Si3P4 (Fd-3m) | MACE-MPA-0 (machine-learned potential) | cell volume per atom 17.3 Å³ per atom
Hf2NbSiO8 (P-4m2), P = 1.5 GPa | MACE-MPA-0 (machine-learned potential) | cell volume per atom 10.7 Å³ per atom
AlInN2 (P4/mmm), cell parameters taken from ScInN2 | DFT (PBE) | average nearest-neighbour interatomic distance 2.301 Å | ⟨d_NN⟩ (Al site, 6-fold coordination) 2.310 Å
B7N4P3 (R3m), (0001)-plane biaxial strain: -1.5% | PET-MAD-S 1.6 (machine-learned potential) | strain energy per atom 5.895 meV/atom | average in-plane normal stress (+ tensile, − compressive) -7.840 GPa
Hf4ZrS10, isolated sheet, uniaxially strained in-plane by +2%, normal to a shortest lattice vector | DFT-LDA | ionization potential 6.43 eV
LiGaSe2 (Cm) | PET-OMat-S+D3(BJ) (machine-learned potential) | energy relative to the ordered I-42d structure 96.64 meV/atom
AlTaCSi (R3m) | PET-OMat-S (machine-learned potential) | isotropic shear modulus μ (Hill approximation) 82.96 GPa | E_VRH 212.3 GPa | second-order elastic constant C11 282.9 GPa | second-order elastic constant C12 110.3 GPa | second-order elastic constant C13 92.18 GPa | second-order elastic constant C33 289.5 GPa
Mo2S3Se, isolated sheet, +1% in-plane biaxial strain | HSE06@PBE | calculated minimum direct energy gap 2.150 eV
Co2RuO4 (Imma) | r2SCAN meta-GGA | DOS near E_F (about ±0.4 eV) 0.274 states/eV per atom | spin polarisation in the vicinity of the Fermi level 39.30 % | max. atomic spin moment m_s 2.348 μB
KSr2AsCl2 (P-6m2) | revPBE | isotropic shear modulus μ (Hill approximation) 9.98 GPa | E_VRH 26.12 GPa | second-order elastic constant C11 43.79 GPa | second-order elastic constant C12 20.44 GPa | second-order elastic constant C13 6.94 GPa
MnCoNi (P3m1), (0001)-plane biaxial strain: -3% | DFT (PBEsol) | DOS near E_F (about ±0.2 eV) 1.611 states/eV per atom | avg. Fermi velocity v_F 2.642 10⁵ m/s | spin polarisation in the vicinity of the Fermi level 0.86 % | max. atomic spin moment m_s 0.276 μB | strain energy per atom 36.34 meV/atom | average in-plane normal stress (+ tensile, − compressive) -20.85 GPa
Nb2Si2Ge3C (Fmm2) | PET-OMat-S (machine-learned potential) (remark: without LO-TO splitting) | highest Γ-point phonon frequency 743 cm⁻¹
NiFeTiO5 (Amm2) | PET-OMat-S (machine-learned potential) | K_0 148 GPa
Ti5NbN6 (P-3m1) | MACE-MPA-0 (machine-learned potential) | second-order elastic constant C44 195.1 GPa | Poisson's ratio (Hill) 0.248 | v_L (polycrystal) 8.869 km/s | transverse elastic wave velocity in the polycrystal 5.133 km/s | Debye temperature derived from elastic moduli 794.1 K
CaCu5-type LaCo5 (P6/mmm), +2% biaxial strain in the (0001) plane, other dimensions held | DFT (PBEsol) | average nearest-neighbour interatomic distance 2.522 Å | smallest first-neighbour distance of lanthanum 2.911 Å | longest La–X distance (X = first-shell neighbor) 3.195 Å
SnZnPF (P4/mmm) | LDA+U (remark: doubtful) | avg. Fermi velocity v_F 8.552 10⁵ m/s